Computed values

LAK on r²SCAN geometries predicts that a Ga atom (bonded to 4 O; 3.93 Å from the defect) at an O vacancy (charge 0; the missing O was bonded to 1 In and 2 Ga; nearest metals In at 1.5 Å, Ga at 1.8 Å, Ga at 2.5 Å, Ga at 3.4 Å and Ga at 3.7 Å) in a-InGaO (In:Ga = 1:5) (remark: such values missed their lab check; a learned potential made the glass; the sign means little, as η is near 1) has a ⁷¹Ga QCC (C_Q) of -27.0 MHz.

r²SCAN predicts that an O atom (bonded to 2 In, 1 Ga and 1 Zn; 3.29 Å from the defect) at an O vacancy holding one H (charge +1; as H on metal; the missing O was bonded to 1 In, 1 Ga and 1 Zn; nearest metals Zn at 1.9 Å, In at 2.2 Å, Zn at 2.7 Å, Ga at 2.9 Å and In at 3.2 Å) in amorphous InGaZnO4 of low density (5.24 g/cm³) (remark: not checked against measurements; a learned potential made the glass; without the cell's charged background, about 0.2 eV higher per unit of positive charge; with the core hole its sign may differ) has an O 1s binding energy shift in the initial-state approximation, relative to the O mean in the pristine film of 0.32 eV and an initial-state O 1s core-level shift (CLS) from the same atom's binding energy in the pristine structure of -0.01 eV.

detailed balance with unit sticking on rev-vdW-DF2 gives AlH2(N(CH3)2) adsorbed on Mo(110) (remark: this method missed its lab check on binding energies) a log10(k<sub>d</sub>/s⁻¹) for desorption at 200 °C of -15.2, a log10(k<sub>d</sub>/s⁻¹) for desorption at 300 °C of -9.5 and a log10(k<sub>d</sub>/s⁻¹) for desorption at 400 °C of -5.4.

CCSD(T)//ωB97X-D3(BJ) gives gaseous Bi(vinyl) (name: vinylbismuth) (remark: not checked against measurements) a vertical ionisation energy (VIE) of 7.48 eV, an adiabatic ionization energy of 7.49 eV, an EA (vertical) of 1.08 eV, an adiabatic EA of 1.16 eV and a negative-ion vertical detachment energy of 1.13 eV.

vdW-DF2 gives adsorbed BF<sub>3</sub> on bare Ir(111) (intact molecule, surface coverage 0.98 nm^-2) (remark: the same calculation in r2SCAN+rVV10 missed its lab check) a binding energy to the surface (negative if bound) of -0.21 eV.

PBEsol + Boltzmann transport with a constant mean free path predicts that LuRu3B2 (P6/mmm) (r2SCAN structure) (remark: the same calculation in r2SCAN missed its lab check) has an apparent carrier conc. n<sub>Hall</sub> at 295 K (from magnitude of avg. R<sub>H</sub>) of 8.88 ×10²² cm⁻³ and a Hall mobility at 295 K divided by the mean free path in nm of 0.620 cm2/V·s.

rev-vdW-DF2 gives cyclo[C(CH<sub>2</sub>)CHCHCHCH]/δ-Ni<sub>2</sub>Si(100), Ni-terminated (axes b < a < c) a d<sub>min</sub>(C–Ni), adsorbate C to surface Ni of 2.01 Å and a d<sub>max</sub>(C-C) within the adsorbate of 1.47 Å.

r²SCAN-D4//PBE0-D3(BJ) predicts that the gas-phase reaction Pt(acac)2 → Pt(CH3C(O)CHCO)(acac) + CH3 (acac: acetylacetonate) (remark: not checked against measurements) has a ΔH_298K of reaction of 289.1 kJ mol⁻¹.

r²SCAN-D4/SMD//B3LYP-D4 gives the aqueous cleavage of the Si-H bond of Si(SiH3)(NH2)(OH)-H (a cluster model of silicon with nitrogen) by HF2⁻ (3 additional explicit water molecules, 1 M etchant, associative mechanism) (remark: this method missed its lab check) a free energy of the pre-reaction complex with respect to the isolated reactants at 25 °C of 14.8 kJ mol⁻¹, a relative Gibbs energy of TS1 (Si-F formation, 25 °C, separated reactants taken as zero) of 29.5 kJ mol⁻¹, a free-energy difference at 25 °C (first intermediate, an adduct, minus separated reactants) of -30.9 kJ mol⁻¹, a Gibbs free energy of TS2 (Si–O bond formation with H transfer) relative to the separated reactants at 25 °C of 45.5 kJ mol⁻¹, a relative free energy at 25 °C of the adduct formed as the second intermediate, with the sum of the isolated reactants set to zero of 5.8 kJ mol⁻¹ and a Gibbs energy of the third transition state relative to the separated reactants (Si-H breaks and H transfer, 25 °C) of 22.4 kJ/mol.

GGA-PBEsol predicts that perovskite-phase SrTiO<sub>3</sub> with Ba occupying 1 of the Sr sites in 4 formula units ((001) film, +2% epitaxial strain, Pm phase) (remark: not checked against measurements; functionals give different space groups; for one orientation of the dopants) has a softest optical mode frequency at Γ (20 atoms per cell, LO-TO splitting not included) of 43 cm⁻¹ and a max. optical phonon freq. at Γ (20-atom cell, no NAC) of 802 cm⁻¹.

B3LYP-D4/C-PCM gives the third intermediate in the aqueous cleavage of the Hf-O bond of Hf(OH)3-OHf(OH)3 (a cluster model of HfO2) by HF2⁻ (2 further explicit waters, etchant at 1 mol/L, a path on which the metal first binds the new group; at this point: with the bond whole and a new group other than water on the metal) a hafnium–oxygen separation along the bond to the leaving group of 2.224 Å.

r²SCAN+rVV10 predicts that a shorted capacitor of polar (Pca21) Hf0.5Zr0.5O2 (001) between W(110) electrodes (8 cation planes thick, ordered alloy, bcc W strained to fit the film, abrupt single-domain model, polarization counted from cubic fluorite, with 1/2 F added for each outermost cation at its top interface, at the bottom electrode) (remark: this method missed its lab check; includes any change in the interface's bonding) has a change in electron barrier height on polarisation reversal (pointing away from the electrode minus towards it) of -0.19 eV, a change in electron barrier height on polarisation reversal (away from the electrode minus towards it, rescaled to a thick film) of -0.17 eV and an effective screening length of the electrodes of -0.014 Å.